We ran DFT (PBEsol) on rhombohedral Nb2RhC (space group R-3m) and found that its volume per atom is 13.7 Å^3/atom.